Calculated properties

Within LDA, zinc-blende GaAs (F-43m) is found to have a theoretical largest spacing between adjacent energy levels near the Fermi level of 0.365 eV and a theoretical E_LUMO − E_HOMO of 0.365 eV. In experiments on it, the band gap is 1.42 eV (zincblende, 298 K).
An arsenic-for-silicon substitution (site 2 of 2) in Pt₄Ti₄GeSi₃ (I4̄2m, No. 121) (1/6 substitution) was studied in TASK, where its theoretical largest spacing between adjacent energy levels near the Fermi level equals 1.177 eV and its theoretical E_LUMO − E_HOMO equals 0.000 eV.